At the PBEsol ΔSCF on r²SCAN geometries level, a fluorine–fluorine defect pair (F_i–F_i) in monoclinic GaInO4Zn (P2/m) (Ga and Zn ordered in rows, charge 0, on the O site with 2 Ga at 1.89 to 1.90 Å and 2 Zn at 1.99 to 2.34 Å, atom: F with 1 Ga at 1.90 Å, 2 Zn at 1.93 to 2.38 Å and 1 F at 2.42 Å, part of the defect) (remark: such values missed their lab check, which had only other elements) shows a F 1s BE shift referenced to the fluorine-on-oxygen defect with charge +1 of -0.92 eV. According to PBEsol on HSE06 geometries, a carbon–arsenic defect pair (C_Si–As_Si) in quartz (O2Si) (P3221) (spin-1/2 center with charge 0 and roughly C1 symmetry) (remark: this charge is never the stable one) has a spin population summed over all As atoms of 0.35 electrons, a spin population summed over all C atoms of 0.00 electrons, a spin population summed over all O atoms of 0.64 electrons and a spin population summed over all Si atoms of 0.01 electrons. At the r²SCAN on r²SCAN+rVV10 geometries level, a C atom (bonded to 3 H and C) of intact adsorbed BuNH2 on (2×2)-O/Ru(0001) (0.25 ML, hcp hollow) (surface coverage 0.99 nm⁻²) shows a C Bader charge (ground state) of 0.01 e. At the transition-state theory on r²SCAN+rVV10 level, the reaction O-H* + MoCl5 → O-MoCl4* + HCl on a-HfO2 with an OH site density of 6.7 sites/nm² (1.19 nm² periodic slab, gas held at 10 Pa) (remark: this method missed its lab check on sticking probabilities; one patch of a glass that a learned potential made; the saddle may be that of another motion; with estimated vibrations) shows a base-10 logarithm of the reactive sticking coefficient, 250 °C of 0.0.